Computed values

Formula	Space group	Functional	Result
triclinic PbV$_{2}$(P$_{2}$O$_{7}$)$_{2}$	P$\bar{1}$	r2SCAN+U	energy of formation -2.5 eV per atom
Y3AgAl3Sn2	P-62m	r²SCAN	width of hyperbolic range 0.00 eV; mean interband ε2 from 800 to 2500 nm 28
AlAm2TaO6	I4/m	HSE	calculated least direct gap 1.31 eV
monoclinic Cu$_{2}$MnSnTe$_{2}$Se$_{2}$	C2	r2SCAN+rVV10	mean electron mass 0.13 electron masses
tetragonal cobalt monoboride (CoB)	I4$_{1}$/amd	r2SCAN + SOC	orbital moments (spins along c, Co) 0.003 μB; orbital moments (spins along a, Co) 0.006 μB
alpha-tetraphosphorus pentasulfide	-	r2SCAN+rVV10	electrons per atom (filled shells, P 3p) 3.0; electrons per atom (filled shells, S 3p) 4.4; band centre from the valence band top (filled shells, S 3p) -2.72 eV
tetragonal BiCu$_{3}$Se$_{4}$	I$\bar{4}$2m	HSE	calculated band gap 0.0 eV
monoclinic Pd$_{3}$Ag$_{2}$Au	P2$_{1}$/m	r²SCAN	absorption of a small sphere in water (400 to 700 nm) 21 μm²/μm³; absorption of a small sphere in water (700 to 1350 nm) 5.4 μm²/μm³